Simulation summary

Q: What does HISS give for the (11-20) surface of 2H-YCuO2 in P63/mmc (5.3 Å film)?
A: The ionization energy is 5.03 eV.